First-principles data

LDA predicts that Ca2Au2Ag2Si3Ge [C2] (remark: doubtful: it includes the strain energy of another functional's geometry) has an enthalpy of mixing ΔH_mix from the I-4m2 end members CaAuAgGe2 and CaAuAgSi2 of -0.692 meV atom⁻¹.